First-principles data

At the r²SCAN level, Mg3Rh5Si2 (space group P4/mbm) shows a principal component of the electric field gradient at the silicon site of -1.51 ×10²¹ V/m² and an EFG asymmetry (Si) of 0.99.
At the r²SCAN level, Y₄GeTeS₂ (space group No. 10) shows a ρλ product along the least favorable axis of 36.1 ×10⁻¹⁶ Ω m².
According to r²SCAN, Li2ScCl5 (space group Cmcm) has a band gap Eg neglecting spin-orbit coupling (r2SCAN) of 3.75 eV.
According to r²SCAN, Rh4PdPt8 (space group C2/m) has a ΔHf of -0.02 eV per atom.
According to r²SCAN+rVV10, C₂₆H₂₂MnN₁₂ (space group No. 2) has an electron m* at 4° relative to [1−11] of 3.1 mₑ, an electron effective mass at 10° from the b axis of 16 mₑ and an electron m* at 11° relative to [10−1] of 48 mₑ.
At the r²SCAN level, the Mössbauer hyperfine parameters of 99Ru in RuRhPt₆ (space group No. 12) shows a ruthenium isomer shift referenced to metallic ruthenium of -0.40 mm/s, a nuclear quadrupole coupling constant of ruthenium of -0.06 mm/s, a principal component of the electric field gradient at the ruthenium site of -0.72 ×10²¹ V/m² and an EFG asymmetry (Ru) of 0.64.
According to r²SCAN+U+rVV10, CsCo₂InCl₈ (space group No. 148) has an In 5p PDOS per atom integrated over occupied states of 1.4, a Cl 3p PDOS per atom integrated over occupied states of 5.5 and a centre of gravity of the occupied Cl 3p states with respect to the top of the valence band of -2.07 eV.
At the r²SCAN+U level, Y3MnO7 (space group C2221) shows an atomic volume of 12.6 Å³/atom.
At the r²SCAN level, CrPd₆Zn (space group No. 123) (remark: metallic, and in good metals electrons carry most of the heat) shows a K/G of 3.13, a speed of longitudinal sound waves of 4.74 km s⁻¹, a transverse wave speed cT of 2.24 km s⁻¹, an average elastic wave velocity vm of 2.52 km s⁻¹, a ΘD of 307 K and a κph,min of 0.86 W m⁻¹ K⁻¹.
According to r²SCAN, LaHgGe (space group No. 12) has a ρλ product along the least favorable axis of 34.9 ×10⁻¹⁶ Ω m².
At the r²SCAN level, Hf2NbRu3 (space group P4/mmm) shows a colour parameter L* of 77, an a* of -1, a CIELAB yellow-blue coordinate b* of 1 and a CIELAB chroma of 1.
At the r²SCAN level, Mg₃HfIn₄ (space group No. 139) shows an ε1 at 633 nm of -5.9 and an imaginary part of the relative permittivity at 633 nm of 33.
According to r²SCAN+rVV10, C₁₃H₁₁Cl₂N (space group No. 2) has a m*_DOS (electrons) of 8.9 mₑ, an effective DOS Nc (T = 300 K) of 6.7e+20 cm^-3, an energy separation to the next conduction band of 0.08 eV, a hole effective mass of 13 mₑ, a hole DOS effective mass of 9.5 mₑ and an effective density of states in the valence band at 300 K of 7.3e+20 cm^-3.
At the HSE06 level, MoNiP₂ (space group No. 194) shows a calculated bandgap of 0.00 eV.
According to r²SCAN, InGa₄Sn (space group No. 191) has a ΔHf of 0.14 eV per atom.
At the r²SCAN level, Hf3Mo2Zn (space group Cmmm) shows an elastic shear modulus of 58.1 GPa, a modulus of elasticity of 154 GPa, a Poisson coefficient of 0.32, a calculated density of 12.1 g/cc, a bulk modulus B of 144 GPa and a universal anisotropy factor AU of 0.03.
According to r²SCAN, YRh2Ga3 (space group Cmcm) has an Y 4d contribution to N(EF) in states per eV per Y atom of 0.49, a Rh 4d contribution to N(EF) in states per eV per Rh atom of 0.39, a Ga 4s contribution to N(EF) in states per eV per Ga atom of 0.032 and a Ga 4p contribution to N(EF) in states per eV per Ga atom of 0.23.
According to r²SCAN+rVV10, KSb (space group No. 14) has a band gap pressure coefficient of 63.7 meV/GPa, a calculated volume deformation potential of the band gap aV of -1.14 eV, a calculated change in the smallest direct energy gap per unit volumetric strain of -1.20 eV and a bulk modulus B of 17.8 GPa.
At the r²SCAN level, Ti₅Ir₃ (space group No. 123) shows a density of states at the Fermi level with spin-orbit coupling of 0.58 per eV per atom and a cohesive energy including spin-orbit coupling of 6.10 eV per atom.
At the r²SCAN+rVV10 shifted to the HSE06 gap level, C₁₂H₁₈Cd₃N₁₂O₂S₄ (space group No. 2) shows a real part of the refractive index at 589 nm with the electric field 29° off the b axis of 1.76, a n (λ = 589 nm, E at 26° to c) of 1.80 and a refractive index for 589 nm light polarised at an angle of 31° to the a-axis of 1.98.
According to r²SCAN shifted to the HSE06 gap, Cu2HgSiTe2S2 (space group C2) has a refractive index n (λ → ∞) of 3.08, an ε_inf of 9.48, a refractive index at a wavelength of 589 nm of 3.46, a long-wavelength birefringence of 0.082, a Δn at 589 nm of 0.083 and a photon energy at which the direct absorption coefficient reaches 1 μm⁻¹ of 1.12 eV.
At the r²SCAN+rVV10 level, Cs2Pm2HfTe6 (space group C2/m) shows an effective mass of electrons along the crystallographic b axis of 0.31 mₑ, an electron effective mass at 9° from the normal to the bc plane of 0.85 mₑ and an electron effective mass in a direction tilted 9 degrees from the c axis of 1.9 mₑ.
According to r²SCAN, Pd₈SnSi₂ (space group No. 12) has a Pd 4d PDOS per atom integrated over occupied states of 9.3, an occupied Pd 4d band centre relative to EF of -3.18 eV, a Sn 5s PDOS per atom integrated over occupied states of 1.4, an occupied Sn 5s band centre relative to EF of -7.98 eV, a Sn 5p PDOS per atom integrated over occupied states of 2.6 and an occupied Sn 5p band centre relative to EF of -3.60 eV.
According to r²SCAN+rVV10, Tl₄As (space group No. 125) has an average QTAIM charge of Tl of 0.17 e and an average QTAIM charge of As of -0.69 e.